compound & symmetry & functional & result \\
\hline
tetragonal Na$_2$InGaTe$_4$ & I-42m & PBEsol & C44 -0.44 GPa \\
rhombohedral ScAuO$_2$ & R-3m & PET-OMat-S (machine-learned potential) & C44 13.44 GPa; ν$_H$ 0.370; longitudinal wave velocity of the polycrystalline aggregate 4.669 km/s; transverse elastic wave velocity in the polycrystal 2.119 km/s; Θ$_D$ (elastic) 293.7 K \\
MgSnCu3Ag & R3m & PET-OMAD-S (machine-learned potential) & C44 39.62 GPa; ν$_H$ 0.314; longitudinal wave velocity of the polycrystalline aggregate 4.403 km/s; transverse elastic wave velocity in the polycrystal 2.293 km/s; Θ$_D$ (elastic) 307.5 K \\
La2AuZnSi2 & P-6m2 & SevenNet-0 (machine-learned potential) & C44 21.49 GPa; ν$_H$ 0.369; longitudinal wave velocity of the polycrystalline aggregate 3.812 km/s; transverse elastic wave velocity in the polycrystal 1.736 km/s; Θ$_D$ (elastic) 204.7 K \\
trigonal InGa$_4$BAs$_6$ & P3m1 & PBEsol & C44 36.42 GPa; ν$_H$ 0.263; empirical Vickers hardness estimate 6.050 GPa; longitudinal wave velocity of the polycrystalline aggregate 4.815 km/s; transverse elastic wave velocity in the polycrystal 2.731 km/s; Θ$_D$ (elastic) 322.6 K \\
hexagonal MgNi$_2$Al & P6$_3$/mmc & MACE-MPA-0 (machine-learned potential) & C44 51.79 GPa; ν$_H$ 0.282; longitudinal wave velocity of the polycrystalline aggregate 5.918 km/s; transverse elastic wave velocity in the polycrystal 3.259 km/s; Θ$_D$ (elastic) 447.4 K \\
AuCu2Zn & I4/mmm & PET-OMAD-S (machine-learned potential) & C44 49.37 GPa; ν$_H$ 0.379; longitudinal wave velocity of the polycrystalline aggregate 3.944 km/s; transverse elastic wave velocity in the polycrystal 1.739 km/s; Θ$_D$ (elastic) 246.7 K \\
tetragonal Mg$_2$AgAlS$_4$ & I-42m & PET-OMAD-S+D3(BJ) (machine-learned potential) & C44 25.24 GPa; ν$_H$ 0.371; longitudinal wave velocity of the polycrystalline aggregate 5.479 km/s; transverse elastic wave velocity in the polycrystal 2.479 km/s; Θ$_D$ (elastic) 301.9 K \\